DFT results

orthorhombic Mg2Zn2SSe3 (No. 42), superlattice with 3/3 periodicity / HSE06 / mean Mg–neighbor distance (4 nearest neighbors) 2.529 Å